DFT results

Calculations on hcp Zr with DFT (PBEsol) yield a volumetric mass density of 6.738 g/cm³, a cell length a of 3.185 angstrom and a unit-cell edge length c of 5.119 angstrom. As measured, it has a density of 6.52 g/cm³ (α, hcp, 293 K) and a = 3.231, c = 5.146 Å (α, hexagonal).

With HSE06@PBE, we obtain for CsF13P4 (I-4, no. 82) a theoretical band gap of 6.19 eV.